Computed values

- 4H-SiC [P63mc], Ti on Si's site next to interstitial N, 4H polytype, charge +2, spin 1/2, on the quasi-cubic site of Si, about Cs symmetry, nucleus: Si with 1 N at 1.83 Å and 3 C at 1.83 to 1.88 Å, 1.83 Å from the atom with the most spin: HSE06 (remark: the isotropic part lacks core polarization) smallest-magnitude principal value of the ²⁹Si hyperfine tensor 11.8 MHz, ²⁹Si A-tensor principal component of second-largest magnitude 11.9 MHz, largest-magnitude principal value of the ²⁹Si hyperfine tensor 12.4 MHz